DFT results

## SnGeSe$_2$ (No. 11)
HSE06@PBE results
calculated energy gap: 0.99 eV

## L12 Pt$_3$V(111) surface, 6.8 Å thick
DFT (PBE) results
total magnetic moment per atom: 0.24 μB/atom

## InGaCuO4 (R3m)
DFT (r2SCAN) results
calculated energy gap: 0.00 eV

## Co-Pd compound Co$_2$Pd (No. 164), (11$\bar{2}$0) face, 3.9 Å thick
DFT (LDA) results
remark: doubtful: it includes the strain energy of another functional's geometry
E$_{surf}$: 2.79 J/m^2